First-principles data

Within HSE06, the fluorine interstitial in GaInZnO₄ (R3m, rhombohedral) (remark: a lower state may be missing; a further charge may be stable; this method missed its lab check) is found to have a highest stable charge state of 1 e and a minimum stable charge state of -1 e.